According to DFT (LDA), Cu$_{3}$SbTe$_{4}$ (P$\bar{4}$3m) has a bulk modulus of 59 GPa.
At the DFT-PBEsol level, fluorite-type lanthanum dihydride (under biaxial strain of +1% in the (001) plane) shows a density of 5.303 g/cm³, a mean distance to the nearest neighbour of 2.429 Å, a shortest distance from La to its first shell of neighbours of 2.429 Å, a longest distance from La to its first shell of neighbours of 2.429 Å and a strain normal to the (001) plane of -1.228 %. Experimentally, unstrained LaH2 (Fm-3m) has a density of 5120 kg/m³.